Simulation summary

r²SCAN+rVV10 run on Nb2Se (space group P4/nmm) finished: L* = 76, a* = 1, CIELAB b* = 5, colour coordinate C* (CIELAB) = 5
r2SCAN meta-GGA run on ZnCuCa2 (space group P4/mmm) finished: L* = 75, a* = 10, CIELAB b* = 8, colour coordinate C* (CIELAB) = 13
r2SCAN meta-GGA run on CePt4P2 (space group Pnma) finished: L* = 75, a* = 1, CIELAB b* = 5, colour coordinate C* (CIELAB) = 5
r2SCAN meta-GGA run on AuPt2Hf (space group Pmmn) finished: L* = 76, a* = 1, CIELAB b* = 1, colour coordinate C* (CIELAB) = 2
r²SCAN+U run on Pd3CoBi2O8 (space group P-1) finished: L* = 60, a* = 1, CIELAB b* = -4, colour coordinate C* (CIELAB) = 4
r2SCAN meta-GGA run on SmAsSe (space group P4/nmm) finished: L* = 69, a* = 13, CIELAB b* = 27, colour coordinate C* (CIELAB) = 30
r2SCAN meta-GGA run on Cu3Pd3Ti2 (space group R32) finished: L* = 76, a* = 8, CIELAB b* = -1, colour coordinate C* (CIELAB) = 8
r2SCAN meta-GGA run on Al3MgY (space group Cmcm) finished: L* = 83, a* = -2, CIELAB b* = -3, colour coordinate C* (CIELAB) = 4